DFT results

Sc3Sb2Te [P63/mmc] was studied in LDA, where its density of states N(E) averaged over approximately EF ± 0.4 eV equals 0.417 states/eV per atom.
Within HISS, La substituting for Ca in Ca2MgCu4Si3 [C222] (1 in 6) is found to have a density of states N(E) averaged over approximately EF ± 0.4 eV of 0.316 states/eV per atom.
A neutral missing Ge atom in Ca2Cu3Ge (calcium copper germanide) [P6_3/mmc] (36-site supercell) was studied in HSEsol, where its density of states N(E) averaged over approximately EF ± 0.4 eV equals 0.338 states/eV per atom.
Within r2SCAN, a neutral missing As atom (5-fold site) in MoAs2 (molybdenum arsenide) [Cmc2_1] (36-site supercell) is found to have a density of states N(E) averaged over approximately EF ± 0.4 eV of 0.466 states/eV per atom.